DFT results

compound	symmetry	system	theory	remark	result
Cr on Mo's site beside a vacancy of Te in free-standing monolayer 2H-MoTe2	-	-	HSE06	such sites, shapes and spins missed their lab check	d_min(Cr–Te) in charge state -2 2.59 Å; q_Bader(Cr), charge state -2 0.84 e
one added water molecule (whole or as two hydroxyls) in amorphous In-Ga-Zn oxide (In:Ga:Zn = 2:1:1)	-	charge 0, as two hydroxyls, with O bonded to Zn at 2.06 Å, In at 2.11 Å, and O bonded to Ga at 1.85 Å, Zn at 2.04 Å	r2SCAN	a learned potential made the glass	wavenumber of the highest harmonic normal mode of the defect in a frozen host 3653 cm-1; average Bader charge of those O atoms -1.27 e
polar orthorhombic ZrO₂ (space group Pca2_1) with 6.25% of the cations replaced by Sc and 6.25% by V	-	0 GPa, Zr₂₈Sc₂V₂O₆₄ quasirandom supercell, single configuration	r²SCAN+rVV10	-	mean static dielectric constant at fixed strain 32.2; clamped static relative permittivity along a (long axis) 24.3; clamped static relative permittivity along b 33.4; ε_cc(0) at fixed strain, c being the polar axis 38.9
monolayer HfSe2 on a polar monolayer of α-In2Se3-type In2S3	-	1×1 on 1×1 cells, the polar layer strained to fit, the polar layer's dipole away from HfSe2, which lies on its sixfold side	HSE06 on r²SCAN+rVV10 geometries	not checked against measurements	valence band offset (HfSe₂ VBM minus polar-layer VBM) 1.430 eV; E_VBM(HfSe₂) − E_vac(below the polar layer) -4.412 eV; conduction band offset ΔE_c (HfSe₂ minus polar layer) 0.495 eV; lowest conduction-band energy of HfSe₂ referred to the vacuum on the polar-layer side of the heterostructure -3.167 eV
cubic diamond (carbon)	-	pair made of a C self-interstitial and H at an interstitial site, charge +1, Cs symmetry, local vibrational mode: the 6th highest of 6 found about its light atoms, an asymmetric C-C-C stretch	r2SCAN	-	¹²C→¹³C isotope shift of the harmonic frequency for the defect's C atom -15.9 cm-1; ¹²C→¹³C isotope shift of the harmonic frequency for one C atom 1.44 Å from the defect's C -19.4 cm-1
a-Si₃N₄ with an areal density of 4.3 per nm² for NH₂ and 4.3 per nm² for NH	-	reaction N-H* + HfCp(NMe2)3 → N-Hf(C5H5)(NMe2)2* + HNMe2 (HfCp(NMe2)3 = (cyclopentadienyl)tris(dimethylamido)hafnium) at a full inhibitor layer of butylamine (bound by BuNH2 → C4H11N*; 1.7 per nm²), less one molecule per cell,, 1.16 nm² supercell	r²SCAN+rVV10	one patch of a glass that a learned potential made; the slab has a lower form	Bader charge on the reacting H atom in the transition state 0.47 e; Bader charge on the reacting Hf atom in the transition state 2.42 e
V_O with added N near the a-SiO₂/a-InGaZnO₄ interface	-	within non-crystalline SiO₂, 1.6 Å from interface no. 1	r2SCAN	one site in one model; not checked against measurements	dissociation energy for release of a free N atom, defect charge q = 0 in both initial and final states 5.79 eV; energy gain on capture of a free N atom (positive if bound), Fermi level at the a-InGaZnO₄ valence band maximum 1.35 eV; E_b(N) at E_F = midgap of a-InGaZnO₄ (vs. free N atom, E_b > 0 means bound) 2.86 eV; energy released on binding a free N atom, with the Fermi level at the conduction-band minimum of amorphous InGaZnO₄ 4.79 eV
splitting of chemisorbed Ta(CH₃)₃Cl into adsorbed Ta(CH₃)₃ and a chlorine adatom on Si-terminated TaSi₂(101̄2)	-	-	r²SCAN+rVV10//rev-vdW-DF2	this method puts whole depositions too far uphill; the surface itself rearranges	reaction energy at infinite separation of the adsorbed species -0.84 eV
amorphous InGaZnO4	-	In atom (with a share of the trapped electrons; neighbours O at 2.08, 2.21, 2.29 and 2.58 Å; nearest metal Ga at 2.59 Å; 3.55 Å from the defect) at interstitial H (charge -1; as a hydroxyl; nearest metals Zn at 2.4 Å, Zn at 2.5 Å, Ga at 2.5 Å, Ga at 2.5 Å and In at 2.8 Å)	r²SCAN ΔSCF	not checked against measurements; a learned potential made the glass; metals trap two of the electrons, and in HSE06 such forms are almost never as stable as charge +1; without the cell's charged background, about 0.2 eV higher per unit of positive charge	In 3d binding energy relative to the average for indium in the defect-free film -0.10 eV
amorphous In-Zn mixed oxide with a molar In-to-Zn ratio of 1:1	-	In atom (bonded to 5 O and 1 H; to 5 O without the defect; 2.35 Å from the defect) at an O vacancy holding two H (charge +2; as one H on metal and a hydroxyl; the missing O was bonded to 4 In; nearest metals In at 1.9 Å, In at 2.2 Å, In at 2.3 Å, In at 2.3 Å and Zn at 3.5 Å)	r2SCAN	not checked against measurements; a learned potential made the glass; without the cell's charged background, about 0.2 eV higher per unit of positive charge; with the core hole its sign may differ	initial-state In 1s core-level shift (CLS) from the mean In binding energy in the defect-free film 0.11 eV; In 1s binding energy shift in the initial-state approximation, relative to the same atom without the defect 0.31 eV
Mo at the [12̄10](101̄1) STGB in hcp Ru (tilt axis [12̄10], boundary plane (101̄1))	-	one Ru atom replaced by solute per 0.66 nm² of GB, 2.3 Å from the boundary plane	r2SCAN	this method missed its lab check	energy of the segregated solute minus that of the solute on a substitutional site in bulk Ru -0.08 eV
Al₅W	P6₃22, hexagonal	antisite W on the Al sublattice, Al site, Wyckoff position 6g	PBEsol + defect scattering theory	not checked against measurements; only the initial slope, as a whole at.% may add far less	orientationally averaged specific residual resistivity (dilute limit) 86.0 μΩ cm per at.%